Q: What does rev-vdW-DF2 give for adsorbed CH3C(CH2)C(CH3)CH3 on Al/Ru-terminated RuAl(110)?
A: The smallest bond length between C of the adsorbate and Ru of the surface is 2.14 angstrom, the smallest bond length between H of the adsorbate and Ru of the surface is 2.01 angstrom, the internal C-H bond length of the adsorbate is 1.15 angstrom and the longest C-C bond length in the adsorbate is 1.52 angstrom.